Calculated properties

BaSrMnO4 (space group #107), La incorporated on the Sr sublattice (LaSr), 1 in every 4 substituted; GGA-PBEsol (remark: doubtful: the moment doesn't fit the electron count, so bands are partly filled on this k-mesh); net spin moment of the cell 0.778 μB; largest spin moment on one atom 2.724 μB
ordered Mg0.5Cd0.25Hg0.25Te (space group #38), Bi incorporated on the Te sublattice (BiTe) (next to 1 Cd, 1 Hg and 2 Mg), 1 in every 16 substituted; HLE16 (remark: doubtful); net spin moment of the cell 0.998 μB
rhombohedral perovskite lanthanum gallate, Ti incorporated on the Ga sublattice (TiGa), 25% Ti doping; r²SCAN; net spin moment of the cell 1 μB; largest spin moment on one atom 0.673 μB
AgC4N3 (silver tricyanomethanide) (space group #8), Mg incorporated on the Ag sublattice (MgAg), 1 in every 4 substituted; r²SCAN+D3(BJ) (remark: doubtful); net spin moment of the cell 0.332 μB; largest spin moment on one atom 0.050 μB
ordered Ga0.6Al0.4P0.2As0.8 (space group #1), neutral vacant Al site (VAl) (next to 4 As), 30-atom supercell; r²SCAN+rVV10 (remark: doubtful: the moment doesn't fit the electron count, so bands are partly filled on this k-mesh); net spin moment of the cell 1.123 μB; largest spin moment on one atom 0.174 μB
Zr2TiS6 (space group P-3m1), neutral S vacancy (site 1 of 3), 36-atom cell; rVV10 (remark: doubtful: the moment doesn't fit the electron count, so bands are partly filled on this k-mesh); net spin moment of the cell 1.89 μB; largest spin moment on one atom 0.486 μB
Li2MnBr5 (space group #8), Cd incorporated on the Mn sublattice (CdMn), 1 in every 4 substituted; LDA+U; net spin moment of the cell 3 μB; largest spin moment on one atom 4.059 μB
Pb3O4 (red lead) (space group #55), P incorporated on the Pb sublattice (PPb) (site 1 of 2), 1 in every 12 substituted; GGA-PBEsol (remark: doubtful); net spin moment of the cell 0.333 μB; largest spin moment on one atom 0.057 μB
tavorite-type FeSO4F (space group #15), Mn incorporated on the Fe sublattice (MnFe), 1 in every 4 substituted; r²SCAN+rVV10 (remark: not the ground state); net spin moment of the cell 19 μB; largest spin moment on one atom 4.138 μB
LuHCl, C incorporated on the H sublattice (CH) in a sheet, 1 in every 8 substituted; r²SCAN+rVV10; net spin moment of the cell 1 μB; largest spin moment on one atom 0.201 μB
TlPbBr3 (space group #63), S incorporated on the Br sublattice (SBr) (2-fold site), 1 in every 18 substituted; BLYP; net spin moment of the cell 1 μB; largest spin moment on one atom 0.331 μB
K2MgCl2I2 (space group I4/mmm), neutral Mg vacancy, 35-atom cell; GGA-PBEsol; net spin moment of the cell 1.994 μB; largest spin moment on one atom 0.349 μB
Fr2PtH4 (space group I4/mmm), neutral H vacancy, 28-atom cell; r²SCAN+rVV10; net spin moment of the cell 1 μB; largest spin moment on one atom 0.119 μB
AgGa2AsSe2 (space group #119), Sn incorporated on the Ga sublattice (SnGa), 1 in every 10 substituted; r²SCAN; net spin moment of the cell 0.926 μB; largest spin moment on one atom 0.152 μB
zinc-blende indium phosphide, Fe incorporated on the In sublattice (FeIn), 1 in every 16 substituted; TM; net spin moment of the cell 5 μB; largest spin moment on one atom 3.444 μB
Sc3CoZn2 (space group P4/mmm), neutral Sc vacancy (next to 4 Co, 6 Sc and 4 Zn), 24-atom cell; HSE (remark: doubtful); net spin moment of the cell 2.068 μB
ilmenite-type MgGeO3 (space group R-3), Na substituting for Mg, 1 in 8; r²SCAN; net spin moment of the cell 1 μB; largest spin moment on one atom 0.111 μB
Pt3In7 (space group #229), vanadium incorporated on the In sublattice (4-fold site), 1 in every 28 substituted; HSE (remark: doubtful); net spin moment of the cell 3.128 μB
CdI2-type nickel dioxide, Ir incorporated on the Ni sublattice (IrNi), 1 in every 9 substituted; vdW-DF-cx (remark: doubtful: the moment doesn't fit the electron count, so bands are partly filled on this k-mesh); net spin moment of the cell 0.857 μB; largest spin moment on one atom 0.372 μB
CuAuF5 (space group C2/c), neutral F vacancy (next to 1 Au), 28-atom cell; r²SCAN; net spin moment of the cell 3 μB; largest spin moment on one atom 0.786 μB
MgBrAt (space group C2/m), Al substituting for Mg, 1 in 12; rVV10; net spin moment of the cell 1 μB; largest spin moment on one atom 0.378 μB
Rb2NiF4 (space group I4/mmm), neutral Rb vacancy, 28-atom cell; HSE; net spin moment of the cell 1 μB
rock-salt tin telluride, Ir incorporated on the Sn sublattice (IrSn), 1 in every 16 substituted; DFT-LDA (remark: doubtful); net spin moment of the cell 1 μB; largest spin moment on one atom 0.250 μB
Tl2O (thallium(I) oxide) (space group #166), neutral vacant Tl site (VTl) (site 1 of 2), 24-atom supercell; rVV10 (remark: doubtful: the moment doesn't fit the electron count, so bands are partly filled on this k-mesh); net spin moment of the cell 0.852 μB; largest spin moment on one atom 0.147 μB
ScSb3Se6 (space group Cm), neutral Sb vacancy (site 1 of 3), 30-atom cell; HSE06+D3(BJ) (remark: doubtful); net spin moment of the cell 1 μB; largest spin moment on one atom 0.148 μB
Sr2SnO4 (space group Cmce), Bi substituting for Sn, 1 in 4; WC; net spin moment of the cell 0.980 μB; largest spin moment on one atom 0.189 μB
CdCN2 (cadmium cyanamide) (space group #166), As incorporated on the Cd sublattice (AsCd), 1 in every 8 substituted; vdW-DF-cx (remark: doubtful); net spin moment of the cell 0.000 μB; largest spin moment on one atom 0.000 μB
GaAl5P3Sb3 (space group #25), neutral Ga antisite on the P site (GaP) (site 2 of 2), 24-atom supercell; GGA-PBEsol (remark: doubtful); net spin moment of the cell 0.333 μB; largest spin moment on one atom 0.045 μB
MgGaAlSe2Te2 (space group P1), Br substituting for Se (site 1 of 2), 1 in 10; r²SCAN; net spin moment of the cell 1 μB; largest spin moment on one atom 0.252 μB
In2Si2O7 (space group Fd-3m), Cr substituting for Si, 1 in 8; r²SCAN; net spin moment of the cell 2 μB; largest spin moment on one atom 1.796 μB
MgGeP2O8 (space group #12), neutral H at an interstitial site (H_i), 48-atom supercell; GGA-PBEsol (remark: doubtful); net spin moment of the cell 0.407 μB; largest spin moment on one atom 0.045 μB
CuTiO3 (copper titanate) (space group #2), F incorporated on the O sublattice (FO) (site 3 of 3), 1 in every 18 substituted; r²SCAN (remark: doubtful); net spin moment of the cell 0.360 μB; largest spin moment on one atom 0.622 μB